Calculated properties

| formula | space group | case | method | result |
|---|---|---|---|---|
| C5N4 | #161 | at p = 2 GPa | LC-ωPBE | computed band gap 13.20 eV |
| CaTi2Ir2 | #139 | at p = 7.5 GPa | r2SCAN | relative change in volume ΔV/V0 -4.839 % |